transition-state theory on r²SCAN+rVV10 gives the reaction Mo(PhEt)2 → Mo(PhEt)* + PhEt (Mo(PhEt)2 = bis(ethylbenzene)molybdenum) on TiN(111), with a full layer of O in the places of the next N, and H on one O in three (1.62 nm² cell, gas at 10 Pa) (remark: this method missed its lab check on sticking probabilities; from a constrained structure, not a true saddle; its electronic state is in doubt; with estimated vibrations) a log10 of the first-order pre-exponential factor for reaction of the adsorbed species in s⁻¹ at 250 °C of 13.4 and a log10 of the surface reaction rate constant relative to the adsorbed state, k in s⁻¹, T = 250 °C of -14.8.
transition-state theory on r²SCAN+rVV10 gives the reaction Hf(NMe2)4 → C8H23HfN4* + H* (by C-H scission; Hf(NMe2)4 = tetrakis(dimethylamido)hafnium) at a full inhibitor layer of CF3C2H4SH (bound by CF3C2H4SH → C3H4SF3* + ½ H2; 5.7 per nm²), less one molecule per cell, on Ru(0001) (clean surface) (1.57 nm² supercell, gas pressure 10 Pa) (remark: not checked against measurements; a product has no bond to the surface, and might desorb; an unconfirmed saddle; assumes that the H is carried off; the reference layer relaxed to a lower form; with estimated vibrations) a base-10 logarithm of the per-site net rate in s⁻¹ at 150 °C, assuming no competing reactions of -18.6, a base-10 logarithm of the per-site net rate in s⁻¹ at 250 °C, assuming no competing reactions of -16.3 and a base-10 logarithm of the per-site net rate in s⁻¹ at 350 °C, assuming no competing reactions of -14.8.
transition-state theory on ωB97M-V//r²SCAN+rVV10 gives the reaction HfCl4 → HfCl3* + Cl* at a full inhibitor layer of (dimethylamino)trimethylsilane (bound by SiMe3(NMe2) → SiC3H9* + C2H6N*; 0.7 per nm²) on dried amorphous SiO2, with strained, exposed Si and 1.4 free OH per nm² (1.45 nm² cell, gas at 10 Pa) (remark: not checked against measurements; one patch of a glass that a learned potential made; the slab has a lower form; with estimated vibrations) a log10 of the surface reaction rate constant relative to the adsorbed state, k in s⁻¹, T = 250 °C of 5.0.
rev-vdW-DF2//r²SCAN+rVV10 gives the reaction O-H* + MoO2Cl2 → O-MoO2Cl* + HCl at a full inhibitor layer of (dimethylamino)trimethylsilane (bound by SiMe3(NMe2) + H* → SiC3H9* + C2H7N; 3.1 per nm²), less one molecule per cell, on hydroxyl-covered (-111) face of monoclinic-phase HfO<sub>2</sub> with 2.3 singly coordinated and 2.3 bridging OH species per nm² (surface cell area 1.31 nm²) (remark: not checked against measurements; the reference layer relaxed to a lower form) an energy of the adsorbed products relative to the separated reactants of -0.81 eV and an overall reaction energy, separated reactants to separated products of -0.57 eV.
transition-state theory on r²SCAN+rVV10 gives the reaction [C6H6N]* + Si(OH)(OtBu)3 → OH* + [C6H6N]Si(OtBu)3* (Si(OH)(OtBu)3 = tris(tert-butoxy)(hydroxy)silane) at a full inhibitor layer of aniline (bound by aniline → C6H6N* + ½ H2; 2.7 per nm²) on W(110) (clean surface) (1.48 nm² supercell, gas pressure 10 Pa) (remark: not checked against measurements; an unconfirmed saddle; with estimated vibrations) an Arrhenius E<sub>a</sub> of the reaction from the adsorbed state at 250 °C of 1.36 eV, a log10 of the surface reaction rate constant relative to the adsorbed state, k in s⁻¹, T = 250 °C of -1.6, a decadic logarithm of the reverse reaction rate constant, k in s⁻¹, at 250 °C of 2.1 and a log10 of the forward rate per site in s⁻¹ at 250 °C, ignoring the reverse reaction of -7.3.